| crystal | symmetry | system | theory | remark | result |
|---|---|---|---|---|---|
| 4H-SiC(0001), with one H on each top Si atom, after adsorbing 1.0 HF per nm² | - | reaction HF(g) → HF(surface, split or whole), 0.98 nm² cell | (RPA+rSE)@PBEsol//r2SCAN+rVV10 | r2SCAN+rVV10 missed its lab check on metals; a rebuilt layer, which a real surface needn't reach; on the hexagonally stacked one of this polytype's two terraces | mean reaction energy (from zero up to this coverage) -0.08 eV |
| BCl3 adsorbed on hydroxylated rutile SnO2(110), with 4.7 terminal OH and 4.7 bridging OH per nm² | - | coverage 0.78 per nm², intact | r2SCAN+rVV10 | - | deformation energy of the surface 1.03 eV; deformation energy of the adsorbate 1.63 eV; interaction energy of the deformed adsorbate and surface -3.97 eV; nonlocal dispersion term of the adsorption energy -0.33 eV; zero-point energy change on adsorption 0.03 eV; highest harmonic wavenumber of the adsorbate 966 cm-1 |
| polar orthorhombic (Pca21) Hf0.5Zr0.5O2 with Ca on 6.25% of the cation sites and Nb on 12.5% of the cation sites | - | stress-free, one quasi-random Hf13Zr13Nb4Ca2O64 cell | r2SCAN+rVV10 | - | effective coordination number of Nb 6.4; mean bond length of Nb 2.041 Å; effective coordination number of Hf 6.7; mean bond length of Hf 2.129 Å; effective coordination number of Zr 6.6; mean bond length of Zr 2.140 Å |
| initially adsorbate-free anatase TiO2(101) with 3.4 × 10¹⁴ O atoms/cm² replaced, 2 F for each O | - | reaction O(surface) + 2 HF(g) → 2 F(surface) + H2O(g), A = 1.16 nm² per surface cell | rev-vdW-DF2//r2SCAN+rVV10 | not checked against measurements | mean reaction energy (from zero up to this coverage) -1.31 eV; mean reaction energy (from 2.6 per nm² up to this coverage) -1.29 eV |
| H/Si(001)-(2×1) with unrebonded SB-type steps | - | reaction H* + H* → H2(g) (recombinative desorption) at two neighbouring atoms of a step's edge (Si-H and Ge-H), lateral cell area of 4.73 nm² | transition-state theory on RPBE//r2SCAN+rVV10 | r2SCAN+rVV10 missed its lab check on barriers; a spin crossing wasn't calculated; a state with two lone dangling bonds may have a lower, spin-polarized form | log10 of the rate constant of crossing the barrier in s⁻¹ (400 °C) -0.4; log10 of the rate constant of crossing the barrier in s⁻¹ (600 °C) 3.0; log10 of the rate constant of crossing the barrier in s⁻¹ (800 °C) 5.1; log10 of the rate constant of crossing the barrier in s⁻¹ (1000 °C) 6.6 |
| diamond (C) | - | O–vacancy pair (O_C–V_C), charge -1, spin 3/2, about Cs symmetry, nucleus: C with 4 C at 1.54 to 1.56 Å, 4.71 Å from the atom with the most spin, mean of 2 alike | HSE | the ground state is unsure | isotropic ¹³C hyperfine coupling a 9.65 MHz; axial ¹³C hyperfine coupling b (A∥ = a + 2b) 1.28 MHz; net spin on the atom (in its Voronoi cell) 0.029 electrons; net s spin on the atom (in its PAW sphere) 0.004 electrons; net p spin on the atom (in its PAW sphere) 0.018 electrons |
| non-crystalline In–Ga–Zn oxide with [In]:[Ga]:[Zn] = 3:1:1 | - | O atom (bonded to 1 In, 1 Ga and 1 Zn at 1.88 to 2.12 Å), sample 1, generated by quenching, no defect introduced | LAK on r2SCAN geometries | such values missed their lab check; a learned potential made the glass | quadrupole coupling C_Q of ¹⁷O 5.33 MHz |
| non-crystalline In–Ga–Zn oxide with [In]:[Ga]:[Zn] = 2:3:1 | - | O atom (bonded to 1 In, 2 Ga and 1 Zn; 3.17 Å from the defect) at interstitial H (charge -1; as a hydroxyl; nearest metals Zn at 2.5 Å, Ga at 2.5 Å, Ga at 2.6 Å, Ga at 2.8 Å and Ga at 3.2 Å) | r²SCAN | not checked against measurements; a learned potential made the glass; metals trap two of the electrons, and in HSE06 such forms are almost never as stable as charge +1; without the cell's charged background, about 0.2 eV higher per unit of positive charge; with the core hole its sign may differ | initial-state O 1s binding-energy shift (relative to its element's mean in the defect-free film) 0.48 eV; initial-state O 1s binding-energy shift (relative to the same atom without the defect) 0.29 eV |
| InGaZnO4 | P2/m | vacancy of O next to a vacancy of O, with its cations ordered, on the O site with 3 In + 1 Zn neighbours at a mean 2.12 Å and the O site with 3 In + 1 Zn neighbours at a mean 2.12 Å, net spin 1 μB at charge +1 and 0 μB at charge 0, in a metastable form at charge 0 | HSE | one charge is never the lowest (negative U); such energies were too low in their lab check | vertical photoionization energy (electron release from charge 0) 1.19 eV; vertical emission energy if radiative (hole capture at charge 0) 1.83 eV |
| bare Ru(0001) surface | - | NH3 adsorbed, slab cell with a surface area of 1.01 nm² | transition-state theory on rev-vdW-DF2//r2SCAN+rVV10 | this method missed its lab check on desorption | Arrhenius activation energy of molecular desorption (250 °C) 1.05 eV; log10 of the rate constant of molecular desorption in s⁻¹ (150 °C) 2.9; log10 of the rate constant of molecular desorption in s⁻¹ (250 °C) 5.4; log10 of the rate constant of molecular desorption in s⁻¹ (350 °C) 7.0; log10 of the rate constant of molecular desorption in s⁻¹ (450 °C) 8.1 |
| CaPd2P2 | I4/mmm | - | RPBE + Boltzmann transport | the same calculation in r2SCAN missed its lab check | phonon-limited resistivity at 673 K (along a) 78.7 μΩ cm; phonon-limited resistivity at 673 K (along c) 30.6 μΩ cm; phonon-limited resistivity at 673 K (averaged over directions) 51.6 μΩ cm |
| initially clean (10-10) surface of AlN after 4.3 N per nm² have each been replaced by 3 Br | - | A = 0.93 nm² per surface cell | r2SCAN+rVV10 | a rebuilt layer, which a real surface needn't reach | mean Bader charge before the modification (surface Al bonded to 1 Br of the added atoms) 2.47 e; mean Bader charge after the modification (surface Al bonded to 1 Br of the added atoms) 2.47 e; mean length of the intact back bonds to N before the modification (surface Al bonded to 1 Br of the added atoms) 1.864 Å; mean length of the intact back bonds to N after the modification (surface Al bonded to 1 Br of the added atoms) 1.863 Å |
| amorphous In-Zn-O with In:Zn = 5:1 | - | In atom (bonded to 5 O and 1 H; to 6 O without the defect; 2.31 Å from the defect) at an O vacancy holding one H (charge +1; as H on metal; the missing O was bonded to 3 In and 1 Zn; nearest metals In at 2.0 Å, Zn at 2.5 Å, In at 2.6 Å, In at 2.8 Å and In at 3.0 Å) | LAK on r2SCAN geometries | such values missed their lab check, which had only other elements; a learned potential made the glass; the sign means little, as η is near 1 | quadrupole coupling C_Q of ¹¹⁵In 154 MHz |
| SiH2(NHtBu)2 adsorbed on amorphous SiO2 with 4.1 OH per nm² | - | coverage 0.69 per nm², intact | r2SCAN+rVV10 | one small patch, and a learned potential made the glass; the surface is metastable, as it has a lower form | shortest hydrogen bond (O-H···N, from the surface's H to the acceptor) 1.78 Å; largest change in C-N bond length on adsorption 0.025 Å; largest change in Si-N bond length on adsorption 0.019 Å |
| wurtzite CoO(0001) with 5.7 bridging OH per nm² (a model of cobalt's native oxide) | - | reaction O-H* + Ru(tmm)(CO)3 → O-Ru(CO)3(tmm·H)* (Ru(tmm)(CO)3 = tricarbonyl(trimethylenemethane)ruthenium) at a full inhibitor layer of acetylacetone (enol) (bound by Hacac + OH* → C5H7O2* + H2O; 2.8 per nm²), 1.40 nm² cell, gas at 10 Pa | transition-state theory on optB88-vdW//r2SCAN+rVV10 | not checked against measurements; from a constrained structure, not a true saddle; other bonds change too; this method nearly closes the oxide's gap; with estimated vibrations | Arrhenius activation energy of the reaction from the adsorbed state (250 °C) 2.55 eV; log10 of the rate constant of the reaction from the adsorbed state in s⁻¹ (250 °C) -11.6; log10 of the reverse rate constant in s⁻¹ (250 °C) -6.2; log10 of the reaction probability per collision (250 °C) -23.0 |
| anatase TiO2 supercell of 16 formula units with 2 Ti replaced by La and 1 O vacancy | - | lowest-energy configuration found, relaxed to zero stress, space group P1, parent anatase axes with a ≤ b, single domain at 0 K and constant strain | r2SCAN+rVV10 with PBEsol's Born charges and ε∞ | this method missed its lab check; the anatase cell is partly reconstructed; functionals give different space groups; seems to include a switch that may be irreversible; the cell is polar, so this may be a frozen ferroelectric's response | permittivity between fields of ±1 MV/cm (along a) 85.0; polarization induced by 1 MV/cm (along a, in the stiffer sense) 6.23 μC/cm²; energy density stored at 1 MV/cm (along a, in the stiffer sense) 3.15 J/cm³; polarization induced by 1 MV/cm (along a, in the softer sense) 8.65 μC/cm²; energy density stored at 1 MV/cm (along a, in the softer sense) 3.47 J/cm³ |
| D019 Ni3Zr | P63/mmc | crystal structure from r2SCAN | r2SCAN + Boltzmann transport with a constant mean free path | not checked against measurements | transverse orbital magnetoresistance Δρ/ρ (averaged over three axes, with field times mean free path at 100 T nm) 1.6 %; transverse orbital magnetoresistance Δρ/ρ (averaged over three axes, with field times mean free path at 1000 T nm) 53 %; longitudinal orbital magnetoresistance Δρ/ρ (averaged over three axes, with field times mean free path at 100 T nm) 0.58 %; longitudinal orbital magnetoresistance Δρ/ρ (averaged over three axes, with field times mean free path at 1000 T nm) 12 % |
| gaseous SiH(OH) | - | name: hydrido(hydroxo)silicon | ωB97X-D3(BJ) | - | Si-H distance (center to ligand) 1.525 Å; Si-O distance 1.659 Å; H-Si-O angle 95 degrees |
| the gas-phase dissociative ionization e⁻ + SnI3 → SnI2 + I⁺ + 2 e⁻ | - | - | ωB97M-V//ωB97X-D3(BJ) | not checked against measurements | thermochemical threshold energy at 0 K 11.28 eV |
| gas-phase dissociative ionization e⁻ + GeH2(thf) → GeH(thf) + H⁺ + 2 e⁻ | - | thf: tetrahydrofuran | PBE0-D3(BJ)//ωB97X-D3(BJ) | not checked against measurements | thermochemical threshold energy at 0 K 16.53 eV |
| MgO:Be (rock salt, 4 Be_Mg in 16 f.u.) | - | pseudomorphic (001) film on NbN, one SQS supercell, P1 symmetry | r2SCAN+rVV10 | not checked against measurements; the rock-salt cell is far from its ideal form | share of O in the valence band edge 0.97; share of O in the conduction band edge 0.53; share of Mg in the conduction band edge 0.37; share of Be in the conduction band edge 0.10 |
| formation of the loosely bound complex SnCl3(OH2)⁻ and a free Cl atom by DEA to SnCl4(OH2) in the gas phase | - | - | PBE0-D3(BJ)//ωB97X-D3(BJ) | not checked against measurements | thermochemical threshold energy at 0 K -0.67 eV |
| BaCl⁺ formation from gas-phase BaCl2 (e⁻ + BaCl2 → BaCl⁺ + Cl + 2e⁻) | - | - | ωB97M-V//ωB97X-D3(BJ) | not checked against measurements | thermochemical threshold energy at 0 K 9.96 eV |
| isolated neutral Li–W atom pair | - | in the lowest electronic state located | scalar-relativistic r2SCAN | - | energy of the next electron configuration found above the lowest (0.4 Å apart) 0.29 eV; energy of the next electron configuration found above the lowest (0.45 Å apart) 0.83 eV; energy of the next electron configuration found above the lowest (1.1 Å apart) 0.95 eV; energy of the next electron configuration found above the lowest (1.2 Å apart) 0.77 eV; energy of the next electron configuration found above the lowest (1.3 Å apart) 0.67 eV; energy of the next electron configuration found above the lowest (1.4 Å apart) 0.55 eV |